{"compound": "trigonal ScTlSnBr₆", "space_group": "P312, trigonal", "system": "uniaxially strained by +1.5% along [1-100]", "method": "SevenNet-l3i5 (machine-learned potential)", "V/N [Å3/atom]": 39}
{"compound": "tetragonal Cs₂GeCl₅Br", "space_group": "I4mm, tetragonal", "system": "uniaxially strained by +0.8% along [110]", "method": "DFT-r2SCAN", "V/N [Å3/atom]": 32}